When the reaction GeH3SiH3(g) + H* → SiH3* + GeH4(g) (exchange with a surface group; the molecule's Si atom gives one of its own H atoms to the leaving group, and takes the surface's) at a surface Si atom on H/Si(110) (calculated in a cell of 1.25 square nanometers) is calculated with transition-state theory on r2SCAN+rVV10 (remark: not checked against measurements), the log10 of the reaction rate per free site (s⁻¹) from the gas phase at 1 Torr and 400 °C is -10.7, the log10 of the reaction rate per free site (s⁻¹) from the gas phase at 1 Torr and 600 °C is -7.5, the log10 of the reaction rate per free site (s⁻¹) from the gas phase at 1 Torr and 800 °C is -5.5, the log10 of the reaction rate per free site (s⁻¹) from the gas phase at 1 Torr and 1000 °C is -4.1 and the decadic logarithm of the unimolecular rate constant (s⁻¹) for reaction of the adsorbed complex at 400 °C is -1.9.